Simulation summary

gas-phase ion-pair formation e⁻ + SiH2(NCMe) → SiH(NCMe)⁺ + H⁻ + e⁻, NCMe: acetonitrile by PBE0-D3(BJ)//ωB97X-D3(BJ) (remark: not checked against measurements) -> thermodynamic threshold (T = 0 K) 8.75 eV
the gas-phase dissociative ionization e⁻ + BCl(AsH3) → B(AsH3)⁺ + Cl + 2 e⁻ by B2GP-PLYP-D3(BJ)//ωB97X-D3(BJ) (remark: not checked against measurements; the neutral has a lower form) -> thermodynamic threshold (T = 0 K) 11.72 eV
the gas-phase dissociative ionization e⁻ + WO2(OiPr)2 → WO2(OiPr) + OiPr⁺ (rearranged) + 2 e⁻ by PBE0-D3(BJ)//ωB97X-D3(BJ) (remark: not checked against measurements) -> thermodynamic threshold (T = 0 K) 10.31 eV
formation of the SnBr$_3$⁺/H⁻ ion pair in electron collisions with free SnHBr$_3$ molecules by PBE0-D3(BJ)//ωB97X-D3(BJ) (remark: not checked against measurements) -> thermodynamic threshold (T = 0 K) 10.34 eV